According to PBEsol on HSE06 geometries, Ti(Al)-Zn(Al) in AlN (aluminum nitride) (charge -1, spin 1/2, about Cs symmetry, nucleus: Al with 4 N at 1.84 to 1.90 Å, 3.12 Å from the atom with the most spin, mean of 2 alike) (remark: the isotropic part lacks core polarization) has a ²⁷Al isotropic hyperfine coupling constant of 5.86 MHz and a ²⁷Al anisotropic hyperfine constant b (A∥ = a + 2b) of 0.88 MHz.